| crystal | symmetry | theory | mean energy of the longitudinal polar phonons [meV] |
|---|---|---|---|
| Mg2Ga2Se5 | Imm2 | DFT (r2SCAN) | 32 |
| PbMoO4 | I41/amd | DFT (r2SCAN) | 33 |